First-principles data

Q: What does MACE-MPA-0+D3(BJ) (machine-learned potential) give for Mg2CdSn3O6 [No. 8]?
A: The lowest optical phonon at the zone centre (negative if imaginary) is 70.94 cm⁻¹.

Task: estimate the MACE-MPA-0 (machine-learned potential) result for HfPdAgAl [F-43m].
Answer: lowest optical phonon at the zone centre (negative if imaginary) 88.96 cm⁻¹